Simulation summary

* hexagonal AlLaSi (No. 187), (0001) surface: r²SCAN surface energy per unit area 1.33 J m⁻²
* LiBa2Pt2 (C2/c), (001) surface: r²SCAN surface energy per unit area 0.62 J m⁻²
* BaAuBi (P63/mmc), (10-13) surface: r2SCAN+rVV10 surface energy per unit area 0.78 J m⁻²
* tetragonal YSbS (No. 139), (101) surface: r2SCAN+rVV10 surface energy per unit area 0.60 J m⁻²
* monoclinic Ir2Lu5 (No. 15), (111) surface: r²SCAN surface energy per unit area 1.16 J m⁻²
* orthorhombic TiPS (No. 71), (103) surface: PBE surface energy per unit area 0.81 J m⁻²
* tetragonal PtNiCaSi2 (No. 107), (100) surface, spin polarization neglected: r²SCAN surface energy per unit area 1.29 J m⁻²
* tetragonal Mo4VB2As (No. 140), (001) surface: r2SCAN+rVV10 surface energy per unit area 2.39 J m⁻²